Computed values

Task: estimate the HSE result for Mn_Ga in gallium antimonide-I.
Answer: nearest-neighbor Mn-Sb distance (charge state 0) 2.67 angstrom, off-center displacement of Mn (charge state 0) 0.08 angstrom, nearest-neighbor Mn-Sb distance (charge state -1) 2.66 angstrom and off-center displacement of Mn (charge state -1) 0.09 angstrom

Task: estimate the r2SCAN+rVV10 result for Mn_Al in zinc-blende aluminum antimonide.
Answer: nearest-neighbor Mn-Sb distance (charge state 0) 2.66 angstrom, off-center displacement of Mn (charge state 0) 0.05 angstrom, nearest-neighbor Mn-Sb distance (charge state -1) 2.67 angstrom and off-center displacement of Mn (charge state -1) 0.06 angstrom